AlGa3O4 [C2] by r2SCAN meta-GGA → lowest optical phonon at the zone centre (negative if imaginary) 95.45 cm⁻¹, mean electronic relative permittivity 4.253, long-wavelength refractive index (mean over directions) 2.062
HfTi3P4 [Pm-3m], on the lattice of HfZr3P4 by r²SCAN+rVV10+SOC → density of states within about 0.2 eV of the Fermi level 0.724 states/eV per atom